Simulation summary

compound, symmetry, system, method, remark, result
Ge-H bond cleavage in Ge(SiH₃)F₂-H (SiGe cluster model) by aqueous HF, -, "associative pathway, 3 additional explicit waters, etchant concentration 1 mol/L", ωB97M-V/C-PCM//B3LYP-D4, this method missed its lab check; ωB97M-V's barriers for Ge and SiGe are far above those from measured etch rates, Gibbs free energy barrier at 25 °C (largest rise from the reactants or any preceding minimum) 119.8 kJ mol⁻¹; log10 of the Eyring rate constant per bond (s⁻¹) at 25 °C and 1 M etchant -8.2
gaseous PH2(iPr), -, name: isopropylphosphine, binary-encounter-Bethe (BEB) theory on Hartree-Fock orbitals with an ωB97M-V threshold, not checked against measurements, electron-impact TICS at 70 eV 12.4 Å²; electron-impact TICS at 100 eV 11.9 Å²; electron-impact TICS at 200 eV 9.16 Å²; electron-impact TICS at 500 eV 5.26 Å²; electron-impact TICS at 1000 eV 3.16 Å²
clean (110) surface of tungsten, -, "butylamine adsorbed, 1.13 nm² surface unit cell", r2SCAN+rVV10, -, "Δμ per cell on adsorption (positive for positive end outward) 0.71 e Å; adsorbate-induced work function shift -1.15 eV; zero-point correction to the adsorption energy, ΔE_ZPE 0.03 eV; harmonic adsorption entropy at 250 °C and 1 bar -188 J/(mol K)"
InN, -, Co_In defect, DFT (r2SCAN), -, Bader charge of the Co atom in charge state +2 1.31 e; Bader charge of the Co atom in charge state +1 1.45 e
1T-HfS2, P-3m1, "Ge on S's site, in the growth that favours it most, with chemical potentials relative to the elements of 0 eV for Ge and -1.72 eV for S", r2SCAN+rVV10 with HSE06 band edges, not converged with the cell's size; not checked against measurements, "formation energy (charge +4, Fermi level at VBM) -1.69 eV; formation energy (charge +3, Fermi level at VBM) -0.15 eV"
amorphous InGaZnO₄ (a-InGaZnO₄), -, "O atom (bonded to 1 In, 1 Ga and 2 Zn; 3.94 Å from the defect) at interstitial H (charge -1; as a hydroxyl; nearest metals Zn at 2.6 Å, Ga at 2.7 Å, In at 2.7 Å, Zn at 2.8 Å and Ga at 2.8 Å)", DFT (r2SCAN), "not checked against measurements; a learned potential made the glass; metals trap two of the electrons, and in HSE06 such forms are almost never as stable as charge +1; without the cell's charged background, about 0.2 eV higher per unit of positive charge; with the core hole its sign may differ", initial-state oxygen 1s core-electron binding energy minus its mean value in the film without defects 0.40 eV; initial-state ΔBE(O 1s) vs. the same atom without the defect 0.26 eV
Ga_W in a-W₂N, -, mean value over the sites sampled, RPBE on r2SCAN geometries, not checked against measurements; a learned potential made the glass; some hops end in hardly any well; only 1 site gave a value; sites were chosen for an easy hop of the host's atom, "migration barrier into a neighboring W vacancy 2.02 eV; difference in vacancy-mediated diffusion activation energy from W self-diffusion, taken as barrier difference less vacancy binding energy -0.88 eV"
cubic BAs, F4̄3m, "interstitial sodium at a coherent (111) twin boundary, rotational twin, charge state +1", DFT (r2SCAN), not checked against measurements, "minimum segregation energy over sites in the planar fault, for the side of the polar fault on which the defect has the lower energy, negative if bound to the fault -0.699 eV"
"SiMe4 adsorbed on hydroxylated hexagonal La2O3(0001), with 10.0 OH per nm²", -, "coverage 0.83 × 10¹⁴ cm⁻², molecular state", rev-vdW-DF2//r2SCAN+rVV10, "not checked against measurements; one of several forms of this termination; the surface is metastable, as it has a lower form", ΔE_ads (negative means binding) -0.41 eV
Si dangling bond (backed by three N) near the interface of SiO2 on Si3N4 (model 2), -, 2.3 angstroms inside the Si₃N₄ (amorphous) from interface 1, hybrid DFT (HSE06), one site in one model; shallow levels aren't counted, equilibrium charge state for E_F = E_VBM of a-Si₃N₄ 1 e; charge state of lowest formation energy at the conduction band minimum of amorphous Si₃N₄ -1 e
dissociation of adsorbed Al(CH₃)Cl into adsorbed Al(CH₃) and Cl on Mo(111), -, -, rev-vdW-DF2, this method missed its lab check, "intrinsic activation energy of the surface step, from the adsorbed reactant 0.21 eV"
gaseous VO2Br⁺, -, "doublet, cation of: bromodioxovanadium", ωB97X-D3(BJ), -, charge on the V atom from Hirshfeld population analysis (HPA) 0.90 e; Hirshfeld charge per O atom -0.18 e; charge on the Br atom from Hirshfeld population analysis (HPA) 0.47 e; Hirshfeld spin density on V -0.04; Hirshfeld spin population on each O atom 0.05; Hirshfeld spin density on Br 0.94
non-crystalline Zn₂SiO₄, -, "reaction Si-O + H2O → Si-OH + H-O of one molecule with one Si-O bond, at one 1.66 Å bond picked as typical, with the attacked Si bonded to 4 O, and the leaving O to 2 Si and 1 Zn at angles of 120° and 121° to the bond, at the transition state", r2SCAN+rVV10, a learned potential made the glass; other bonds change too; the highest of 2 saddles, distance of the departing oxygen atom from the attacked silicon atom 2.48 Å; separation between the Si under attack and the incoming molecule's O 1.67 Å; d(O_molecule–H_transferred) 0.98 Å; d(O_leaving–H_transferred) 2.04 Å
homogeneous gas reaction in which SiH₂I₂ and AlH₃ swap ligands to yield SiH₃I and AlH₂I, -, -, PBE0-D3(BJ)//ωB97X-D3(BJ), not checked against measurements, "enthalpy of activation at 298 K (singlet pathway, from separated reactants) -15.9 kJ mol⁻¹"
gas-phase dissociative ionization e⁻ + nOctSH → CH3CH2CH2CH2CH2CH2CH2 + CH2SH⁺ + 2 e⁻, -, parent molecule: 1-octanethiol, ωB97M-V//ωB97X-D3(BJ), not checked against measurements, thermochemical threshold at 0 K 11.03 eV
amorphous indium gallium zinc oxide with an atomic ratio of In:Ga:Zn = 2:3:1, -, "In atom (neighbours O at 2.07, 2.09, 2.18 and 2.27 Å; H at 1.79 Å; nearest metal Ga at 3.04 Å; 1.79 Å from the defect) at interstitial H (charge -1; as H on metal; nearest metals In at 1.8 Å, In at 2.1 Å, Ga at 2.9 Å, In at 3.0 Å and Ga at 3.4 Å)", LAK ΔSCF on r2SCAN geometries, "not checked against measurements; a learned potential made the glass; usually not the lowest form at this charge; without the cell's charged background, about 0.2 eV higher per unit of positive charge", XPS chemical shift ΔE_b of the In 3d level relative to its mean in the defect-free film -0.46 eV
"Si(100)-2×1:H, with a single H on every dimer atom", -, "reaction BCl3 → BCl2* + Cl*, 1.18 nm² supercell, gas pressure 10 Pa", transition-state theory on HSE06-D3(BJ)//r2SCAN+rVV10, r2SCAN+rVV10 missed its lab check on sticking probabilities; with estimated vibrations, log10 of the rate constant from the adsorbed state in s⁻¹ at 250 °C -6.1
amorphous SiO2 with 4.1 OH per nm², -, "etch step (*O)3Si(OH) + H2O(g) + H2O(g) → (*O)2Si(OH)2 + *OH + H2O(g) (H2O breaking the Si-O back bond, with a second H2O as the proton's relay), at the Si that starts bonded to O at 1.60, O at 1.63, O at 1.64 and O at 1.64 Å, whose 1.64 Å bond breaks, 1.45 nm² cell", r2SCAN+rVV10, "one patch of a glass that a learned potential made; one site of one small amorphous model; the surface is metastable, as it has a lower form", "Si-O distance at the transition state (a bond that the reaction forms) 1.75 Å; O-H distance at the transition state (a bond that the reaction forms, shorter of two) 1.07 Å; O-H distance at the transition state (a bond that the reaction forms, longer of two) 1.35 Å; O-H distance at the transition state (a bond that the reaction breaks, shorter of two) 1.10 Å; O-H distance at the transition state (a bond that the reaction breaks, longer of two) 1.42 Å; scissile Si–O bond length in the transition structure 1.84 Å"
"layered hexagonal Ga₀.₇₅Sc₀.₂₅N alloyed with Y (2.08% of the cation sublattice), flat layers imposed", -, "stress-free, Ga₃₅Sc₁₂YN₄₈ SQS supercell, one configuration", r2SCAN+rVV10, -, ECN of Ga 3.9; mean bond length at Ga sites 1.990 Å; ECN of Sc 4.6; mean bond length at Sc sites 2.120 Å; ECN of Y 4.7; mean bond length at Y sites 2.223 Å
4H-SiC (P63mc) with Al on 6.25% of the Si sites (3.0×10²¹ cm⁻³), -, "periodic array of neutral dopants, site beside 4 C (hexagonal), at the undoped r2SCAN lattice, site symmetry 3m, no spin-orbit coupling", TASK on r2SCAN geometries, "not checked against measurements; another form is close in energy, and other methods may prefer it", cell volume times rms matrix element of the dopant potential between valence states separated by 1.18 Å⁻¹ and lying 0.60 eV from the band edge 69 eV Å³
hexagonal Hf, P6₃/mmc, Ruᵢ defect, PBEsol on r2SCAN geometries, not checked against measurements, E_sol(Ru) vs. bulk Ru 1.67 eV
unsupported 6-cation-layer HfO₂ (100) slab cleaved from the antipolar Pbca phase, -, "both surfaces with 2 × (2 F in place of one O) per 26 Å² cell each, indexed to a 10.0 Å × 5.2 Å × 5.0 Å cell", r2SCAN+rVV10, the same calculation in HSE06 missed its lab check; the k-mesh can miss a band edge, ionization energy from the bulk VBM averaged over both surfaces 7.89 eV
cyclo-CCHCH(O)CH₂CH₂CH adsorption structure on Ru(0001), -, -, optB88-vdW//rev-vdW-DF2, the same calculation in rev-vdW-DF2 missed its lab check, "ΔE_form with H₂O, CH₄ and H₂ gases as the energy reference 4.98 eV"
monoclinic (P21/c) HfO2 with Ca on 6.25% of the cation sites and compensating vacancies on 3.12% of the O sites, -, "stress-free, one quasi-random Hf30Ca2O62 cell", DFT (LDA), not checked against measurements, energy relative to the polar o-phase (Pca2_1) -31.8 meV per formula unit